First-principles data

Nb$_5$Si$_2$P in Fmmm, no. 69, neutral P on the Si site, 32-atom host supercell / r²SCAN / density of states within about 0.4 eV of the Fermi energy 0.507 states/eV per atom
platinum / GGA-PBEsol / density of states within about 0.4 eV of the Fermi energy 1.507 states/eV per atom
RhAuSn2 in P-3m1, Ru substituting for Rh, 1 in 9 / GGA-PBEsol / density of states within about 0.4 eV of the Fermi energy 0.468 states/eV per atom
BiPdTi$_6$ in Pm$\bar{3}$, no. 200 / r²SCAN / density of states within about 0.4 eV of the Fermi energy 1.022 states/eV per atom
TaHf$_2$SSe$_5$, neutral missing Se atom (site 1 of 5) in a sheet, 27-atom host supercell / optB88-vdW (remark: doubtful) / density of states within about 0.4 eV of the Fermi energy 0.382 states/eV per atom
Pt$_2$LuSi$_2$ in P4/nmm, no. 129, neutral Lu self-interstitial, 30-atom host supercell / GGA-PBEsol / density of states within about 0.4 eV of the Fermi energy 0.348 states/eV per atom
ordered InAs$_{0.5}$Sb$_{0.5}$ in P4/nmm, no. 129 / r²SCAN / density of states within about 0.4 eV of the Fermi energy 0.357 states/eV per atom
HfZrAs2S2 in C2, neutral Hf vacancy, 30-atom cell / GGA-PBEsol / density of states within about 0.4 eV of the Fermi energy 0.288 states/eV per atom
Rh$_3$Nb$_2$Ta in P4/mmm, no. 123, Hf substitutional on Ta, 1/4 substitution / GGA-PBEsol / density of states within about 0.4 eV of the Fermi energy 0.813 states/eV per atom
RhNb$_5$Ta$_2$ in I4/mmm, no. 139, neutral Rh on the Nb site (next to 2 Nb, 2 Rh and 4 Ta), 32-atom host supercell / GGA-PBEsol / density of states within about 0.4 eV of the Fermi energy 0.827 states/eV per atom
W$_3$TaS$_5$Se$_3$ in P1, no. 1, Sb substitutional on Se (site 3 of 3), 1/6 substitution / GAM / density of states within about 0.4 eV of the Fermi energy 0.412 states/eV per atom
AlNiCo in I4$_1$md, no. 109, Ge substitutional on Al (next to 2 Al, 6 Co and 4 Ni), 12.5% Ge doping / optB88-vdW / density of states within about 0.4 eV of the Fermi energy 1.150 states/eV per atom / spin polarization around the Fermi energy -38.85 % / net spin magnetisation per cell 7.482 Bohr magnetons / maximum spin magnetic moment on a single atom 1.019 Bohr magnetons
Nb$_6$CP$_2$ in C2/m, no. 12, neutral missing Nb atom (14-fold site), 27-atom host supercell / HSE / density of states within about 0.4 eV of the Fermi energy 0.375 states/eV per atom
CuAuBa$_2$As$_2$ in P$\bar{6}$m2, no. 187, Ni substitutional on Cu, 1/4 substitution / rev-vdW-DF2 / density of states within about 0.4 eV of the Fermi energy 0.261 states/eV per atom
Ti$_3$ScSr$_4$O$_{12}$ in Im$\bar{3}$m, no. 229, neutral Sc on the Ti site, 40-atom host supercell / GGA-PBEsol / density of states within about 0.4 eV of the Fermi energy 0.449 states/eV per atom
TaW3Se8 in Imm2, neutral Ta-on-W antisite (site 2 of 2), 24-atom cell / r2SCAN+D3(BJ) / density of states within about 0.4 eV of the Fermi energy 0.300 states/eV per atom
Hf2Zr4CN5 in Pmmm / HSE / density of states within about 0.4 eV of the Fermi energy 0.268 states/eV per atom
Pd$_5$V$_3$ in Cmmm, no. 65, neutral missing Pd atom (site 3 of 3), 32-atom host supercell / GGA-PBEsol / density of states within about 0.4 eV of the Fermi energy 1.091 states/eV per atom / spin polarization around the Fermi energy 2.03 % / net spin magnetisation per cell 0.206 Bohr magnetons / maximum spin magnetic moment on a single atom 0.398 Bohr magnetons
GaPt$_4$Ca$_2$Si$_3$ in P$\bar{4}$m2, no. 115 / HSE / density of states within about 0.4 eV of the Fermi energy 0.407 states/eV per atom
Zr6GaBi in Pm-3, Sc substituting for Zr, 1 in 24 / HSE / density of states within about 0.4 eV of the Fermi energy 0.928 states/eV per atom
PtIr$_3$Ca$_2$Si$_4$ in C222, no. 21, Al substitutional on Si (site 2 of 3), 1/12 substitution / r²SCAN / density of states within about 0.4 eV of the Fermi energy 0.438 states/eV per atom
InBiS2 in R-3m / HSE / density of states within about 0.4 eV of the Fermi energy 0.128 states/eV per atom
Al$_6$Ag in R$\bar{3}$m, no. 166 / MS0 / density of states within about 0.4 eV of the Fermi energy 0.329 states/eV per atom
Sn$_4$AuPd$_3$Ba$_2$ in P$\bar{4}$m2, no. 115, neutral B interstitial, 30-atom host supercell / r²SCAN / density of states within about 0.4 eV of the Fermi energy 0.475 states/eV per atom